First-principles data

Crystal; System; Theory; Remark; Reverse activation barrier from the separately adsorbed products [eV]; Energy of the transition state relative to the gas-phase reactant [eV]
formation of SiH₃SiH₂SiH₂* and H* from Si₃H₈* on the Co/Si-terminated CoSi(100) slab with CH₂CHCH₂ preadsorbed at a surface density of 3.4 nm⁻²; lateral cell area: 1.17 nm²; rev-vdW-DF2; "this method missed its lab check on clean surfaces' barriers; the layer rearranges into a higher form than its reference, and a lower one may exist"; 0.02; -1.59